## amorphous InGaZnO4 (cooled at 270 K/ps), Zn atom (bonded to 5 O; 2.54 Å from the defect) at interstitial H (charge -1; as a hydroxyl; nearest metals Ga at 2.3 Å, Ga at 2.3 Å, Zn at 2.4 Å, Zn at 2.5 Å and In at 3.2 Å)
HSE06 on r2SCAN geometries results
remark: such values missed their lab check; a learned potential made the glass; metals trap two of the electrons, and in HSE06 such forms are almost never as stable as charge +1; includes a lasting rearrangement of the glass; the sign means little, as η is near 1
⁶⁷Zn C_Q: -31.1 MHz

## Cu adatom on W(100)
transition-state theory on r2SCAN+rVV10 results
remark: this method missed its lab check on barriers; the slab's magnetism may be an artefact
per-path rate constant for hopping in the direction with the second-lowest barrier at 25 °C: 0.058 s⁻¹
per-path rate constant for hopping in the direction with the second-lowest barrier at 100 °C: 34 s⁻¹
per-path rate constant for hopping in the direction with the second-lowest barrier at 250 °C: 48000 s⁻¹
per-path rate constant for hopping in the direction with the second-lowest barrier at 400 °C: 2.7e+06 s⁻¹

## 4H-carborundum [P6₃mc], nitrogen–oxygen defect pair (Nᵢ–Oᵢ), 4H polytype, charge -1, on the C site with 4 Si at 1.88 to 1.90 Å, atom: N with 1 C at 1.42 Å and 2 Si at 1.68 to 1.74 Å, part of the defect
HSE06 ΔSCF on r2SCAN geometries results
remark: such values missed their lab check
N 1s binding energy minus that of nitrogen substituting for carbon in charge state +1: -2.79 eV

## OH adsorbed on Ir(111) precovered with 1.9 (MeCp) per nm², 1.61 nm² cell
r2SCAN+rVV10//rev-vdW-DF2 results
remark: the same calculation in rev-vdW-DF2 missed its lab check on clean surfaces; the clean surface's cell may differ in width
ΔE_ads relative to the clean surface (positive = weaker adsorption): -0.07 eV

## gaseous SiH3(Me-amd)⁺, doublet, rearranged, cation of: (N,N'-dimethylacetamidinato)silane
ωB97X-D3(BJ) results
zero-point energy: 4.440 eV

## adsorbate-free Ge(001)-(2×1), reaction AsH3(g) → AsH2* + H* (dissociative adsorption) at the two atoms of one dimer (bare Ge and bare Ge), 2.56 nm² cell
transition-state theory on r2SCAN+rVV10 results
remark: this method missed its lab check on barriers
decadic logarithm of the rate per available site in 1/s, from the gas phase over the barrier, at 1 Torr and 300 °C: 3.1
decadic logarithm of the rate per available site in 1/s, from the gas phase over the barrier, at 1 Torr and 400 °C: 3.0
decadic logarithm of the rate per available site in 1/s, from the gas phase over the barrier, at 1 Torr and 500 °C: 2.9
log10 of the rate coefficient in s⁻¹ for crossing the barrier out of the adsorbed state at 300 °C: 6.9
log10 of the rate coefficient in s⁻¹ for crossing the barrier out of the adsorbed state at 400 °C: 7.7
log10 of the rate coefficient in s⁻¹ for crossing the barrier out of the adsorbed state at 500 °C: 8.3

## α-quartz silicon(IV) oxide, arsenic–fluorine defect pair (As_Si–F_O), in its lowest form at each charge
DD-r2SCAN results
remark: not checked against measurements
lowest eigenvalue of the elastic dipole tensor in charge state 0 (positive for lattice expansion): 2.2 eV
second-largest principal component of the elastic dipole tensor for charge state 0 (positive if the defect expands the lattice): 6.7 eV
maximum eigenvalue of the elastic dipole tensor P_ij for q = 0 (positive = expansive): 9.1 eV

## β-trisilicon tetranitride [P6₃/m], antisite silicon on the nitrogen sublattice (Si_N), charge -1, C1 but nearly Cs symmetry, atom: the defect's Si, with 3 Si as neighbours
RPBE at r2SCAN's lattice results
highest single-atom vibrational wavenumber with all other atoms frozen: 521 cm^-1

## Σ35 (513)[11-2] symmetric tilt grain boundary in diamond-cubic Si
DFT-PBEsol results
remark: not checked against measurements
work of separation of the interface: 2.86 J/m2

## anatase polymorph of TiO₂ with 1 Ga and 1 P incorporated substitutionally at Ti sites for every 8 formula units, lowest arrangement found, stress-free, space group P1
r2SCAN+rVV10 results
remark: not checked against measurements
Ga-site ECoN: 3.8
largest deviation of Ga from its ideal lattice site: 0.38 angstrom
mean P–X distance (X = bonded atom): 1.551 angstrom
length of the shortest bond to any phosphorus atom: 1.517 angstrom
P-site ECoN: 4
largest deviation of P from its ideal lattice site: 0.55 angstrom

## antiparallel bilayer of WS2 in AbA AcA stacking, sites lettered from the bottom, anions in capitals
rev-vdW-DF2 results
remark: not checked against measurements; sensitive to the choice of valence shells
ΔE relative to AbA BaB stacking: 67.94 meV per unit cell
vdW gap d_vdW (atomic plane to atomic plane): 3.612 angstrom

## the gas-phase dissociation GaCpMe⁺ → GaMe⁺ + Cp
ωB97M-V//ωB97X-D3(BJ) results
remark: not checked against measurements
0 K dissociation energy: 3.66 eV

## SiH₄(a) + F(a) → SiH₃(a) + HF(a) on TaSi₂(10-12) (Si-terminated)
r2SCAN+rVV10//rev-vdW-DF2 results
remark: not checked against measurements
reaction energy with each species adsorbed separately: 0.96 eV

## a-InGaZnO (In:Ga:Zn = 1:1:4), O atom (bonded to 1 In and 3 Zn at 2.00 to 2.19 Å), defect-free, quenched sample 2
DFT-r2SCAN results
remark: such values missed their lab check; a learned potential made the glass
¹⁷O quadrupolar coupling constant C_Q: 2.13 MHz
η (EFG): 0.75

## a-GaZnO (Ga:Zn = 1:5), Zn atom (bonded to 3 O at 1.84 to 1.91 Å), defect-free, quenched sample 2
r2SCAN with semicore states results
remark: such values missed their lab check; a learned potential made the glass
⁶⁷Zn C_Q: 60.3 MHz

## loss of I⁻ from MgI(OH) on gas-phase electron attachment to leave neutral Mg(OH)
ωB97M-V//ωB97X-D3(BJ) results
remark: not checked against measurements
0 K thermochemical limit for the reaction: 0.54 eV

## SiO adsorbed on Ru(10-15)
RPBE//rev-vdW-DF2 results
remark: the same calculation in rev-vdW-DF2 missed its lab check on binding energies
harmonic Gibbs free energy of adsorption at 10 Pa and 200 °C: -2.25 eV
harmonic Gibbs free energy of adsorption at 10 Pa and 300 °C: -2.00 eV
harmonic Gibbs free energy of adsorption at 10 Pa and 400 °C: -1.75 eV

## the reaction C6H6* + O* → cyclo[CCHCHCHCHCH]* + OH* on Mo(110)
harmonic transition-state theory on rev-vdW-DF2 results
remark: this method missed its lab check on barriers
base-10 logarithm of the per-site forward rate constant in s⁻¹ at 200 °C and unit coverages: -2.1
base-10 logarithm of the per-site forward rate constant in s⁻¹ at 300 °C and unit coverages: 0.5
base-10 logarithm of the per-site forward rate constant in s⁻¹ at 400 °C and unit coverages: 2.4
log10 of the backward rate constant in site⁻¹ s⁻¹ at 300 °C and unit coverages: 11.4

## intermediate of the gas-phase ligand exchange IrCp(CO)2 + AlCl3 → IrCl(CO)2 + AlCpCl2, singlet, with both the old and the new bonds
r2SCAN-D4//ωB97X-D3(BJ) results
remark: not checked against measurements
enthalpy relative to the separated reactants at 298 K: -26.4 kJ mol⁻¹

## HfCl(OH)⁺ + OH⁻ channel in the electron-impact ion-pair dissociation of gas-phase HfCl(OH)₂
CCSD(T)//ωB97X-D3(BJ) results
remark: not checked against measurements
0 K thermochemical limit for the reaction: 10.91 eV

## F adatom on the bare α-Al₂O₃(1-102) surface, coverage 0.82 per nm²
r2SCAN+rVV10 results
remark: the gap nearly closes, so it's sensitive to the cell and method
min. d(F–Al), adsorbate F to surface Al: 1.67 angstrom

## solid Al(C11H20N2)(Me)3 (C11H20N2 has SMILES CC(C)(C)n1[c-][n+](C(C)(C)C)cc1), molecular crystal, space group P21/c, 4 formula units per primitive cell
r2SCAN+rVV10//rev-vdW-DF2 results
remark: the same calculation in rev-vdW-DF2 missed its lab check on differences between like compounds
electronic sublimation energy (no vibrational corrections): 126.8 kJ mol⁻¹
approximate solid-to-gas enthalpy change at 298 K (static energy change − 2RT): 121.8 kJ mol⁻¹

## Σ55 (756)[11-2] symmetric tilt grain boundary in fcc Cu
RPBE results
remark: the same calculation in r2SCAN missed its lab check
E_GB: 0.598 J/m2

## Ge dangling bond back-bonded to three Ge atoms near the Al₂O₃/Ge(001) interface, 0.6 Å into the Ge from interface 2, the lower (001) face of Ge against Al2O3, total charge 0, reaction: Ge• + H2 → Ge-H + H
HISS results
remark: one path at one site in one model; the released atom ends up bonded, not free; an end point may not be fully relaxed; not checked against measurements
forward energy barrier: 1.37 eV

## Be–As pair (neutral atoms, isolated), lowest electronic state found, classical scattering by the repulsive part of the potential, As striking Be at rest, by laboratory energy
scalar-relativistic r2SCAN results
remark: not checked against measurements
nuclear stopping cross-section S_n(E) at E = 931 eV: 352 eV Å²
nuclear stopping cross-section S_n(E) at E = 2794 eV: 550 eV Å²
nuclear stopping cross-section S_n(E) at E = 9313 eV: 785 eV Å²
nuclear stopping cross-section S_n(E) at E = 27940 eV: 905 eV Å²

## cubic Y2O3 [Ia-3], interstitial W
DFT-HSE06 results
remark: a lower state may be missing; a further charge may be stable; this method missed its lab check
highest stable charge state: 6 e
lowest value of q among the stable charge states: 0.00 e

## CF2 adsorbed on bare MgO(100), coverage 0.71 per nm², intact
ωB97M-V//r2SCAN+rVV10 results
remark: not checked against measurements; at best metastable, as a reacted form is lower in r2SCAN+rVV10
adsorbate binding energy E_b (more negative = stronger binding): -1.54 eV

## CH₄ on fluorinated cubic bixbyite In₂O₃(111) with F_br at 3.4 nm⁻², coverage 0.56 per nm², intact
RPBE-D3//r2SCAN+rVV10 results
remark: not checked against measurements
adsorbate binding energy E_b (more negative = stronger binding): -0.26 eV

## the coincidence interface of Cu(111) with Si-terminated 3C-SiC(111), matched at 13:9 surface cells, rotated by 13.9°, SiC strained by -1.4% and -1.4%
r2SCAN+rVV10 results
remark: not checked against measurements; an idealized interface
work of separation for cohesive failure in the Cu, leaving its interfacial layer bonded to the other side: 3.52 J/m2

## gallium(III) antimonide, interstitial carbon (Cᵢ)
r2SCAN+rVV10 with HSE06 band edges results
remark: an unsure finite-size correction; a lower state may be missing; not converged with the cell's size; unreliable, as a larger cell changes the relaxation energy greatly
reorganisation energy λ for hole capture by a centre of charge -1: 0.74 eV
mean energy of the phonons coupled to hole capture by a centre of charge -1: 13 meV

## layered hexagonal (held flat) AlN with Mg on 16.7% of the cation sites and Ta on 8.33% of the cation sites, clamped to the wurtzite phase's (0001) plane at +2% biaxial strain, one quasi-random Al36Mg8Ta4N48 cell
DFT (LDA) results
remark: not checked against measurements
a-axis lattice parameter: 3.227 angstrom
unit-cell dimension along the c axis: 4.293 angstrom

## reaction of gaseous WBr₅ with 9/4 Si₂H₆(g) to give solid WSi₂, 5/2 SiBr₂(g) and 27/4 H₂(g)
ωB97M-V with measured sublimation enthalpies and rev-vdW-DF2's formation energy of the solid results
remark: this method missed its lab check
298 K reaction enthalpy: -2.11 eV